Computed values

DFT-r2SCAN run on amorphous Ga-Zn oxide (Ga:Zn = 1:2), 12 O atoms (those within 4 Å of the defect) at an O vacancy (charge +2; the missing O was bonded to 4 Zn; nearest metals Zn at 2.4 Å, Zn at 2.5 Å, Zn at 2.7 Å, Zn at 2.8 Å and Zn at 3.2 Å) (remark: not checked against measurements; a learned potential made the glass; without the cell's charged background, about 0.2 eV higher per unit of positive charge) finished: mean initial-state O 1s binding-energy shift (relative to the same atoms without the defect) = 0.13 eV
HSE06 ΔSCF on r²SCAN+rVV10 geometries run on clean bixbyite In2O3(111) surface, Cl atom (bonded to 2 In of the surface) of reacted ZrCl4 (split into Cl3Zr (on In and O) and Cl (on In)), adsorption density 0.56 nm⁻² (remark: its lab check passed, but had no case like this; other products may be lower) finished: core-level Cl 2p3/2 binding energy (from the vacuum level of the adsorbate-free surface, calibrated to one measured line) = 203.29 eV
DFT-PBEsol run on otherwise H-covered Si(110), band of the antisymmetric C-H stretch of CH3 bonded to Ge (2 modes per cell) at the reacting site before the step CH3* + H* → CH4(g) (at two bonded surface atoms (Ge-CH3 and Ge-H)), 1.3 nm² cell finished: harmonic wavenumber (intensity-weighted mean) = 3066 cm-1
r²SCAN+rVV10 run on α-cristobalite SiO2(101) slab bearing 4.9 single silanols (≡Si-OH) per square nanometer of surface, band of the O-H stretch of weakly hydrogen-bonded OH bonded to Si (the lower in wavenumber of 2 such; 3 modes per cell) at the reacting site before the step O-H* + Hf(OMe)4 → O-Hf(OMe)3* + MeOH, simulation cell of 1.6 nm² (remark: not checked against measurements) finished: infrared intensity (per cell, field normal to the surface) = 53 km/mol
binary-encounter-Bethe (BEB) theory on G0W0 levels//ωB97X-D3(BJ) run on gaseous PbS, name: lead monosulfide (remark: this method missed its lab check; too low, as an outer core shell is left out) finished: peak total electron-impact ionization cross section = 9.53 Å²
r²SCAN with semicore states run on amorphous Ga-Zn mixed oxide with a molar Ga-to-Zn ratio of 5:1, Ga atom (bonded to 5 O at 1.82 to 2.04 Å), sample 3, generated by quenching, no defect introduced (remark: such values missed their lab check; a learned potential made the glass) finished: quadrupole coupling C_Q of ⁷¹Ga = -16.7 MHz
DFT-r2SCAN run on amorphous In-Zn oxide (In:Zn = 1:1), O atom (bonded to 3 In and 1 Zn; to 4 In and 1 Zn without the defect; 3.37 Å from the defect) at an O vacancy (charge +2; the missing O was bonded to 3 In and 1 Zn; nearest metals In at 2.0 Å, Zn at 2.2 Å, In at 2.4 Å, In at 2.5 Å and In at 3.5 Å) (remark: not checked against measurements; a learned potential made the glass; without the cell's charged background, about 0.2 eV higher per unit of positive charge; with the core hole its sign may differ) finished: initial-state O 1s binding-energy shift (relative to its element's mean in the defect-free film) = -0.08 eV, initial-state O 1s binding-energy shift (relative to the same atom without the defect) = -0.40 eV
binary-encounter-Bethe (BEB) theory on G0W0 levels//ωB97X-D3(BJ) run on gaseous PH, name: phosphorus monohydride (remark: this method missed its lab check) finished: peak total electron-impact ionization cross section = 4.40 Å²
DFT-r2SCAN run on baddeleyite-type HfO2, S-Al pair (SO–AlHf), q = +3, 3-coordinate O site, point group C1 finished: mean distance from S to 2 O neighbours (for the defect's S) = 1.584 Å, net spin moment = 0 μB
r²SCAN on HSE06 geometries run on rutile SnO2 (P42/mnm), Mo on Sn's site, charge 0, spin 1, about C2h symmetry, nucleus: Mo with 6 O at 2.01 to 2.06 Å, part of the defect and with the most spin (remark: not checked against measurements) finished: quadrupole coupling eQVzz/h of ⁹⁵Mo = 8.44 MHz
r²SCAN+rVV10 run on sphalerite-type AlN with Zn and Sn occupying 4.17% and 4.17% of the cation sublattice, respectively, zero stress, one Al44Zn2Sn2N48 special quasirandom structure (SQS) (remark: not checked against measurements) finished: lattice constant a = 4.397 Å
LAK on r²SCAN geometries run on amorphous Ga-Zn mixed oxide with a molar Ga-to-Zn ratio of 1:1, O atom (neighbours Ga at 1.83 Å (which has 4 O), Ga at 1.90 Å (4 O), Zn at 1.98 Å (4 O); 3.75 Å from the defect) at an O vacancy (charge 0; the missing O was bonded to 2 Ga and 2 Zn; nearest metals Ga at 1.2 Å, Ga at 1.6 Å, Zn at 2.4 Å, Zn at 2.4 Å and Zn at 3.4 Å) (remark: such values missed their lab check; a learned potential made the glass) finished: quadrupole coupling C_Q of ¹⁷O = 5.00 MHz, field-gradient asymmetry η = 0.06